With PET-OMat-S (machine-learned potential), we obtain for the scandium gold carbide Sc₂Au₂C (R3̄m) a volume of 17.4 Å³ per atom. With AM05, we obtain for Sc2SnSe2S2 (Cm) a volume of 24.4 Å³ per atom. Calculations on the niobium iridium silicide NbIrSi₂ (Pmc2₁) with PET-OMat-S (machine-learned potential) yield a volume of 14.8 Å³ per atom. With r2SCAN meta-GGA, we obtain for ordered Mg₀.₅Cd₀.₅Se (P4̄m2) ((001) biaxial strain, ε = -1.2%) a volume of 27.3 Å³ per atom. Calculations on TiWRu4Al2 (P4/mmm) with r2SCAN meta-GGA yield a volume of 14.0 Å³ per atom. With r2SCAN meta-GGA, we obtain for the sodium mercury bismuth fluoride NaHgBiF₆ (P3) a volume of 13.0 Å³ per atom. With rVV10, we obtain for TaWCSe₂ (P3m1) a volume of 17.4 Å³ per atom. With TM, we obtain for SrMg2SbBi (P3m1) a volume of 30.5 Å³ per atom.